Q: What does PBEsol on HSE06 geometries give for C_O-Sr_Hf in ordered Hf0.5Zr0.5O2 (Pc) (polar orthorhombic phase, Hf and Zr in alternate (001) planes, charge +1, spin 1/2, on the O site with 2 Hf and 2 Zr at a mean 2.19 Å, about C1 symmetry, nucleus: O with 1 C at 1.38 Å, 2 Hf at 2.14 to 2.56 Å and 1 Zr at 2.31 Å, 1.38 Å from the atom with the most spin) (remark: this charge is never the stable one)?
A: The isotropic part of the ¹⁷O hyperfine tensor is -2.98 MHz, the ¹⁷O dipolar hyperfine coupling T (A∥ = a_iso + 2T) is -14.5 MHz, the ¹⁷O NQCC is -6.19 MHz and the net spin within the atom's Voronoi cell is 0.092 electrons.

Q: What does HSE give for C_O-Ca_Al in alpha-Al2O3 (R-3c) (charge -1, spin 1, about C1 symmetry, nucleus: O with 3 Al at 1.81 to 1.98 Å and 1 Ca at 2.27 Å, 2.71 Å from the atom with the most spin)?
A: The isotropic part of the ¹⁷O hyperfine tensor is -12.6 MHz, the ¹⁷O dipolar hyperfine coupling T (A∥ = a_iso + 2T) is -4.25 MHz, the ¹⁷O NQCC is 3.17 MHz, the EFG asymmetry parameter η is 0.68, the net spin within the atom's Voronoi cell is 0.049 electrons and the local s-channel spin population (PAW-sphere projection) is 0.003 electrons.